AgPt2Se2S2 in P2/m was studied in r2SCAN+rVV10, where its shear modulus equals 30 GPa and its tensile modulus equals 81 GPa.
Within r2SCAN+U, 2H-silver ferrite in P63/mmc is found to have a shear modulus of 41 GPa and a tensile modulus of 112 GPa.
Y4ThN5 in I4/mmm was studied in DFT (r2SCAN), where its incompressibility equals 172 GPa.
Within DFT (r2SCAN), trirutile-type Al2TeO6 is found to have a r2SCAN-BTE κ_l ∥ a at 300 K of 31.07 W/mK, a κ_L along b at 300 K (r2SCAN, phonon BTE) of 31.07 W/mK, a lattice contribution to the c-axis thermal conductivity at 300 K from Boltzmann transport theory at the r2SCAN level of 35.64 W/mK, a phonon MFP at 50% of cumulative κ_L at 300 K from the Boltzmann transport equation with r2SCAN of 96.5 nm, an average lattice thermal conductivity κ_L at 300 K without isotope scattering (Boltzmann transport equation, r2SCAN) of 33.74 W/mK and a Γ_4ph/Γ_total of heat-carrying phonons at 300 K (r2SCAN, BTE) of 1.7 %.
two-layer pseudowollastonite (calcium metasilicate) was studied in DFT (r2SCAN), where its total magnetic moment per atom equals 0.00 μ_B/atom.
Within Boltzmann equation in r2SCAN+rVV10, ordered Mg0.75Hg0.25Te in P-43m is found to have a fractional contribution of intermode tunnelling to κ_ph at T = 300 K from the phonon Boltzmann equation in r2SCAN of 3.84 %, a ratio of maximum to minimum directional lattice thermal conductivity at 300 K from the Boltzmann transport equation with the r2SCAN functional of 1.00, a minimum over directions of the lattice thermal conductivity (LTC) at 300 K using r²SCAN with a dispersion correction of 2.26 W/mK, an average phonon linewidth-to-frequency ratio at 300 K from the Boltzmann transport equation with r2SCAN of 1.91 % and a Tr(κ_L)/3 at 300 K from DFT (r2SCAN) and the Boltzmann transport equation of 2.26 W/mK.
Within Boltzmann equation in r2SCAN, with Hf's mass set to 91.2, zircon-type hafnium orthosilicate (temperature: 300, grain: 20, mass of: Hf, mass: 91.2) is found to have a κ_l,avg (T = 300 K, grain size 20 nm, BTE/r2SCAN, mass of one species altered) of 7.67 W/mK.
Within DFT (r2SCAN), TcRu in P-6m2 is found to have a shear modulus of 189 GPa and a tensile modulus of 477 GPa.
Within DFT (r2SCAN), indium disilicate (In2Si2O7) in P21/c is found to have a calculated density of 5.06 g/cm³, an E_compound − E_competing phases of -21 meV/atom and a cohesive energy of the solid of 5.60 eV per atom. Experiment gives In2Si2O7 (C2/m) a density of 5112 kg/m³.
Ho3Pd3Ga8 in Immm was studied in DFT (r2SCAN), where its V/N equals 17.8 Å³ per atom.
Within DFT (r2SCAN), K6Pb2O5 in P-1 is found to have a V/N of 22.8 Å³ per atom.
tetradymite (Bi2Te2S) in R-3m was studied in r2SCAN+rVV10, where its max. principal κ_L (300 K, BTE, r2SCAN) equals 2.73 W/mK.
NdCuOTe in P4/nmm (temperature: 300) was studied in Boltzmann equation in the hybrid HSE06, where its average lattice thermal conductivity at 300 K from the Boltzmann transport equation (HSE06) equals 1.77 W/mK, its lattice thermal conductivity along the least conductive direction at 300 K (BTE, HSE06) equals 0.75 W/mK, its anisotropy factor κ_lat(max)/κ_lat(min) at T = 300 K from the BTE with the HSE06 hybrid functional equals 3.05, its mean ratio of phonon linewidth to phonon frequency at 300 K from the Boltzmann equation with HSE06 force constants equals 6.37 % and its relative coherence contribution to the lattice thermal conductivity at 300 K (BTE, HSE06) equals 7.60 %.
Within phonons at Γ and the response to a field (r2SCAN), olivine-type calcium orthogermanate is found to have a total (electronic + ionic) dielectric constant passed to AMSET of 7.8 and an effective polar phonon energy of 64 meV.
The (111) surface of Sr2Ir2In in C2/c was studied in DFT (r2SCAN), where its E_vac − E_F equals 2.53 eV.
Ca3SbN in P63/mmc was studied in hybrid DFT (HSE06), where its calculated minimum vertical gap between the valence and conduction bands equals 1.69 eV.
SrRu2As2 in I4/mmm was studied in rev-vdW-DF2, where its calculated density equals 7.45 g/cm³, its E_compound − E_competing phases equals -87 meV/atom and its density of states at the Fermi energy equals 0.34 per eV per atom.
LaGdO2 in R-3m was studied in DFT (r2SCAN), where its E_form equals -3.06 eV per atom.
Within G₀W₀@r2SCAN, ZrSeS in P3m1 is found to have a calculated minimum direct gap minus fundamental gap from G0W0, excluding exciton binding of 0.69 eV.
Within DFT (r2SCAN), NbMo3 in Fm-3m is found to have an incompressibility of 249 GPa.
Within an optimally tuned hybrid (PBE-based), SrBi2O4 in C2/m is found to have a SR exact-exchange weight from optimal tuning of 23.2 % and a ⟨r²⟩ − ⟨r⟩² of the Wannier function used for tuning of 1.28 Å².
CsCuCdS2 in I-4m2 was studied in hybrid DFT (HSE06), where its calculated band gap equals 2.28 eV.
TbZnPO in P4/nmm was studied in PBEsol, with the gap widened to HSE06's (remark: 4f levels left out), where its ion-clamped dielectric constant (E_g increased to the HSE06 value) equals 8.2 and its static permittivity ε_s (HSE06-corrected band gap) equals 29.9.
Within DFT (r2SCAN), CsSb2F7 in C2/c is found to have a shear modulus of 10 GPa and a tensile modulus of 24 GPa.